SevenNet-l3i5+D3(BJ) (machine-learned potential) run on mercury selenide (space group Pnma), 2D sheet, number of layers: 3 finished: cleavage energy = 0.49 J m-2
r²SCAN run on Hf4CuZn3 (space group P4/mmm), neutral Hf vacancy (14-fold site), 32-atom cell finished: mean outward relaxation of the nearest neighbours around the defect = -0.133 Å, max. displacement of host atoms = 0.259 Å
HSE06+D3(BJ) run on Pt3Ta2S2Se8 (space group P-1) finished: DOS within ~0.4 eV of E_F = 0.221 states/eV per atom
LDA run on ordered In0.375Ga0.25Al0.375P (space group Cm), mercury substituting for gallium (HgGa) (site 1 of 2), 1 out of 4 (remark: doubtful) finished: net spin magnetization integrated over the cell = 0.335 μ_B, maximum local spin moment = 0.126 μ_B
vdW-DF3-opt2 run on SiSe2 (space group P21/c), Bi substituting for Si (site 1 of 2), 1 in 8 finished: ΔE_sub = 1.44 eV
r²SCAN run on CaAuZn2Ga (space group Fmm2) finished: Debye temperature Θ_D from the average sound velocity = 203.6 K
GGA-PBEsol run on rutile nickel fluoride (space group P4_2/mnm), antimony substituting for nickel (SbNi), 1 out of 8 finished: ΔE_sub = 0.33 eV
PET-OMAD-S (machine-learned potential) run on RuNb4 (space group R-3m) finished: cell volume per atom = 16.6 Å³ per atom
r²SCAN run on CuPt3 (space group R-3m), (11-20) surface plane, slab thickness = 6.8 Å finished: computed band gap = 0.00 eV
GAM run on CsMgBr3 (space group P63/mmc), neutral Cs vacancy, 30-atom cell, from the pure elements finished: E_form = 4.63 eV
r²SCAN run on zinc metasilicate (space group R32), neutral interstitial hydrogen (H_i), 40-atom cell, μ_i = μ_i(pure element) finished: E_form = 3.93 eV
MVS run on SnCaBa, thin film exposing the (001) face, approximately 10 Å thick, with Mg on the outermost Ba sites finished: ionisation energy = 3.30 eV